Computed values

formula  space group  theory  result
Y₄AlGaN₆  No. 8  SevenNet-l3i5 (machine-learned potential)  shear modulus (VRH average) 37.64 GPa; Hill-averaged Young's modulus 101.7 GPa; VRH Poisson's ratio 0.351; isotropic aggregate VP 5.876 km/s; transverse acoustic velocity vT in polycrystalline form 2.817 km/s; Debye temperature from elastic wave velocities 377.0 K
ordered Cd₀.₅Zn₀.₅Cl₂  No. 10  PBE+D3(BJ)  shear modulus (VRH average) 10.94 GPa; Hill-averaged Young's modulus 28.41 GPa; VRH Poisson's ratio 0.298
NiSe  No. 216  PET-OMat-S (machine-learned potential)  shear modulus (VRH average) 6.26 GPa; Hill-averaged Young's modulus 18.34 GPa; elastic tensor component C11 90.41 GPa; elastic tensor component C12 83.82 GPa; elastic tensor component C44 9.60 GPa; VRH Poisson's ratio 0.465
ordered In₀.₈Al₀.₂Sb  No. 160  PET-MAD-S 1.6+D3(BJ) (machine-learned potential)  shear modulus (VRH average) 22.10 GPa; Hill-averaged Young's modulus 57.17 GPa; elastic tensor component C11 79.90 GPa; elastic tensor component C12 31.14 GPa; elastic tensor component C13 26.56 GPa; elastic tensor component C33 87.04 GPa